DFT results

When the reaction [C6H9]* + RuO4 → [C6H9]O2RuO2* at a full inhibitor layer of 1-hexyne (bound by BuCCH → C6H9* + ½ H2; 6.3 per nm²), less one molecule per cell, on clean Ru(0001) surface (A = 1.57 nm², P = 10 Pa) is calculated with transition-state theory on r2SCAN+rVV10 (remark: not checked against measurements; from a constrained structure, not a true saddle; the adsorbed precursor is ionized, so this holds only at about one per cell; the rate leaves out the wait in a deeper state, so may be far too fast; the top may be a constrained point on the way into the layer; with estimated vibrations), the base-10 logarithm of the per-site net rate in s⁻¹ at 150 °C, assuming no competing reactions is 4.3, the base-10 logarithm of the per-site net rate in s⁻¹ at 250 °C, assuming no competing reactions is 4.2 and the base-10 logarithm of the per-site net rate in s⁻¹ at 350 °C, assuming no competing reactions is 4.1. When the reaction HfCpCl3 → C5H4Cl3Hf* + H* (by C-H scission; HfCpCl3 = trichloro(cyclopentadienyl)hafnium) at a full inhibitor layer of butanethiol (bound by BuSH → C4H9S* + ½ H2; 6.1 per nm²) on clean W(110) surface (A = 1.48 nm², P = 10 Pa) is calculated with transition-state theory on optB88-vdW//r2SCAN+rVV10 (remark: not checked against measurements; from a constrained structure, not a true saddle; the final products' energy is unknown; the inhibitors move aside, over an unknown barrier; with estimated vibrations), the base-10 logarithm of the per-site net rate in s⁻¹ at 150 °C, assuming no competing reactions is -64.1, the base-10 logarithm of the per-site net rate in s⁻¹ at 250 °C, assuming no competing reactions is -52.2 and the base-10 logarithm of the per-site net rate in s⁻¹ at 350 °C, assuming no competing reactions is -44.1.